B3LYP-D4/C-PCM predicts that the transition state for hydrolysis of the Ge-Si bond of the GeH2(SiH3)-SiH3 cluster model of SiGe in water (2 further explicit waters, in pure water, direct path with no adduct; at this point: Ge-O forms, Ge-Si breaks and H transfer) has a Ge-Si distance (bond to the leaving group) of 3.048 Å, a magnitude of the imaginary frequency of 173 cm-1, a Ge-O distance (forming bond) of 2.004 Å and an angle between the forming bond and the bond to the leaving group of 77 degrees.
DFT-r2SCAN gives Sb interstitial migration in cubic tungsten mononitride (Pm-3m) a Bader charge of Sb (at the transition state) of -0.09 e, a magnetic moment of Sb (at the transition state) of 0 μB, a relaxation volume (at the transition state) of 25.1 Å³, a shortest Sb-W distance (at the transition state) of 2.42 Å and a shortest Sb-N distance (at the transition state) of 2.89 Å.
RPBE//rev-vdW-DF2 predicts that C6H6 adsorbed on Ir(100) (remark: the same calculation in rev-vdW-DF2 missed its lab check on binding energies) has a harmonic free energy of adsorption at 10 Pa (200 °C) of -0.14 eV, a harmonic free energy of adsorption at 10 Pa (300 °C) of 0.13 eV and a harmonic free energy of adsorption at 10 Pa (400 °C) of 0.39 eV.
r²SCAN with semicore states gives an O atom (bonded to 3 Ga at 1.86 to 2.03 Å) in a-In-Ga-O (cation ratio In:Ga = 1:5) (quenched structure 8, no defects) (remark: such values missed their lab check; a learned potential made the glass) a quadrupole coupling C_Q of ¹⁷O of 4.45 MHz.
DD-RSH-CAM gives interstitial Ru in Dy2O3 (Ia-3) a distance from the Ru atom to its nearest neighbour, O (charge +6) of 1.92 Å, a distance from the Ru atom to its nearest neighbour, O (charge +5) of 1.94 Å, a distance from the Ru atom to its nearest neighbour, O (charge +4) of 1.93 Å, a distance from the Ru atom to its nearest neighbour, O (charge +3) of 2.08 Å, a distance from the Ru atom to its nearest neighbour, O (charge +2) of 2.15 Å and a distance from the Ru atom to its nearest neighbour, O (charge +1) of 2.19 Å.
DFT-r2SCAN gives (Zn, W)-codoped t-Hf0.5Zr0.5O2 (P42/nmc) with dopants on 6.25% and 6.25% of cation sites, respectively (zero stress, one Hf14Zr14Zn2W2O64 special quasirandom structure (SQS)) (remark: the same calculation in r2SCAN+rVV10 missed its lab check; the tetragonal cell has distorted in this method) an energy relative to the polar Pca21 phase of 19.6 meV per formula unit.
HSE06 (relaxed in HSE06) predicts that an O vacancy holding one H in amorphous Ga-Sn-Zn oxide (Ga:Sn:Zn = 1:2:4) (mean over sites) (remark: a learned potential made the glass; not checked against measurements) has a reaction energy per H of filling the vacancy from H2 gas (negative if favourable) (charge 0 when empty and +1 when filled, Fermi level at the conduction band minimum) of -0.41 eV and a reaction energy per H of filling the vacancy from H2 gas (negative if favourable) (charge +2 when empty and +1 when filled, Fermi level at the conduction band minimum) of -0.92 eV.
rev-vdW-DF2 predicts that the reaction Al(CH3CH(CH2)CH3)3Cl* + ZrCl3* → Al(CH3CH(CH2)CH3)2Cl* + Zr(CH3CH(CH2)CH3)Cl3* on Al-terminated D023-ZrAl3(110) has a Al-C distance in the transition state (breaking bond) of 2.76 Å, a C-Zr distance in the transition state (forming bond) of 2.42 Å, a magnitude of the transition state's imaginary frequency (rigid slab) of 45 cm-1, a net Bader charge on the adsorbate in the transition state of -1.42 e and a zero-point correction to the forward barrier of 0.03 eV.